Computed values

Compound & System & Functional & Remark & ⁴⁷Ti quadrupolar coupling constant [MHz] \\
\hline
rutile titania & (H_i–Al_Ti) defect complex, charge -1, spin 1/2, about C1 symmetry, nucleus: Ti with 6 O at 1.87 to 2.05 Å, 2.89 Å from the atom with the most spin & r²SCAN on HSE06 geometries & not checked against measurements & 17.3 \\